InGaZnO4 (space group R3m) doped with 1.4×10²¹ cm⁻³ Br on 2.78% of the O sites, separate Ga and Zn layers, neutral dopants (periodic supercell), site neighbored by 1 Ga and 3 Zn, pristine r2SCAN lattice, site symmetry Cs, spin-orbit coupling excluded | HSE06 on r²SCAN geometries (remark: this method missed its lab check) | rise of the absorption edge (undoped host with as many electrons in rigid bands): 1.341 eV | optical effective mass (undoped host with as many electrons in rigid bands): 0.455 m_e | unscreened plasma energy (undoped host with as many electrons in rigid bands): 2.03 eV
H-doped MgZnO2 (Pmc2₁) with 1.56% of the O sites replaced by H (6.6×10²⁰ cm⁻³), ordered alloy, periodic array of neutral dopants, site beside 2 Mg and 2 Zn, at the undoped r2SCAN lattice, site symmetry m, no spin-orbit coupling | r2SCAN (remark: the same calculation in HSE06 missed its lab check; another form is close in energy, and other methods may prefer it) | rise of the absorption edge (undoped host with as many electrons in rigid bands): 0.760 eV | optical effective mass (undoped host with as many electrons in rigid bands): 0.439 m_e | unscreened plasma energy (undoped host with as many electrons in rigid bands): 1.44 eV
wurtzite CdSe (P63mc) with In on 2.78% of the Cd sites (4.9×10²⁰ cm⁻³), periodic array of neutral dopants, at the undoped r2SCAN+rVV10 lattice, no spin-orbit coupling | HSE06 on r²SCAN geometries (remark: this method missed its lab check) | rise of the absorption edge (undoped host with as many electrons in rigid bands): 1.262 eV | optical effective mass (undoped host with as many electrons in rigid bands): 0.315 m_e | unscreened plasma energy (undoped host with as many electrons in rigid bands): 1.46 eV
InSb (F-43m) with Ge on 3.12% of the Sb sites (4.5×10²⁰ cm⁻³), periodic array of neutral dopants, at the undoped r2SCAN+rVV10 lattice, no spin-orbit coupling | r2SCAN (remark: the same calculation in HSE06 missed its lab check) | rise of the absorption edge (undoped host with as many holes in rigid bands): 0.404 eV | optical effective mass (undoped host with as many holes in rigid bands): 0.375 m_e | unscreened plasma energy (undoped host with as many holes in rigid bands): 1.29 eV